Simulation summary

DFT-r2SCAN gives the (110) face of MoPt₂ [Immm, No. 71] (6.8 Å film) a density of states within about 0.2 eV of the Fermi level of 0.779 states/eV per atom.
r²SCAN+SOC gives the (110) face of Ca₂YAg [P4mm, No. 99] (12.9 Å film) (remark: doubtful) a density of states within about 0.2 eV of the Fermi level of 0.996 states/eV per atom.
vdW-DF2 gives the (112̄0) face of LaZn₂As₂ [P3̄m1, No. 164] (8.5 Å film) a density of states within about 0.2 eV of the Fermi level of 0.569 states/eV per atom.
DFT-r2SCAN predicts that a film with its surfaces parallel to the (110) planes of Ca₂YZn₃ (about 8 Å thick) has a density of states within about 0.2 eV of the Fermi level of 0.907 states/eV per atom.